Computed values

PBEsol on r2SCAN geometries run on additional Zn atom in organosilicate glass (SiCOH) containing one CH3 group for every three Si, q = 0, mean over supercells (remark: not checked against measurements; the glass is a bond-switching model) finished: migration barrier over 10 Å from the lowest-energy site = 0.52 eV